We ran r²SCAN on Ca2IrGa12 (P4/mmm) and found that its closest Ga–Ga contact distance is 2.44 Å, its dNN(Ir–Ga) is 2.54 Å and its dNN(Ca–Ga) is 3.15 Å.

When BaSn3S4 (Cmcm) is calculated with r2SCAN+rVV10, the VBM-referenced center of mass of the occupied S 3p partial DOS is -3.18 eV.